Simulation summary

Formula; Space group; Case; Theory; Result
ordered Mg₀.₅Zn₀.₅Se; P4̄m2, #115; +1% biaxial strain in (100), no Poisson relaxation; PBE; "⟨dNN⟩ 2.536 Å; shortest Se–X distance (X in the first shell) 2.514 Å; distance from Se to its farthest first-shell neighbor 2.601 Å"
L12 LiAu₃; -; keeping the NiAu₃ lattice; PBEsol; "⟨dNN⟩ 2.792 Å; average Li-site bond length (12 nearest neighbors) 2.792 Å"